Calculated properties

With binary-encounter-Bethe (BEB) theory on Hartree-Fock orbitals with an ωB97M-V threshold, we obtain for gaseous NiCl2 (name: nickel dichloride) (remark: not checked against measurements; Hartree-Fock's electronic state may differ from DFT's) a Maxwellian electron-impact ionization rate coefficient at Te = 2 eV of 1.3e-16 m³/s, a Maxwellian electron-impact ionization rate coefficient at Te = 3 eV of 1.4e-15 m³/s, a Maxwellian electron-impact ionization rate coefficient at Te = 5 eV of 1.1e-14 m³/s and a Maxwellian electron-impact ionization rate coefficient at Te = 10 eV of 5.9e-14 m³/s.
With GGA-PBEsol, we obtain for W at the Σ3 (112)[1-10] symmetric tilt grain boundary in bcc Mo (one solute atom per 0.73 nm²) (remark: only its sign in r2SCAN was checked against measurements) a free-surface minus interface segregation energy per solute atom (Rice-Wang, negative = embrittling), with the solute at its as-cleaved surface site of 0.30 eV.
With r2SCAN+rVV10//rev-vdW-DF2, we obtain for CH3NHC adsorbed on Rh(111) (remark: the same calculation in rev-vdW-DF2 missed its lab check; the slab's lower magnetic state isn't used) a ΔEf (vs. CH4(g), NH3(g), H2(g)) of 1.45 eV.
Calculations on an orthorhombic (Pca2_1) Hf0.5Zr0.5O2(001) ferroelectric capacitor with Ti-terminated TiN(111) electrodes at zero bias (8 cation planes thick, ordered alloy, rock-salt TiN strained to fit the film, abrupt single-domain model, polarization counted from cubic fluorite, with 1 O removed for each outermost cation at its top interface, polarized toward the top interface, planes counted from the interface that the polarization points away from) with r2SCAN+rVV10 (remark: not checked against measurements) yield an avg. cation Bader charge, cation plane no. 7 of 2.62 e and an avg. cation Bader charge, cation plane no. 8 of 1.19 e.